Simulation summary

| Compound | Symmetry | System | Functional | Result |
|---|---|---|---|---|
| ordered Pt2Ge0.5Si0.5(100) surface | C2/m | 13.3 Å thin film | DFT (PBEsol) | work function 5.1 eV |
| Ti2CN(11-20) surface | R-3m | 9.0 Å thin film | DFT (PBE) | density of states within about 0.2 eV of the Fermi level 0.438 states/eV per atom |
| LaSiGeNbO8 | I-4m2 | - | DFT (PBEsol) | volume 12 Å³ per atom |
| PtSn | - | (10-10)-oriented slab, thickness ≈ 7 Å, Ge substituted for the outermost Sn | DFT (PBEsol) | calculated band gap 0.0 eV |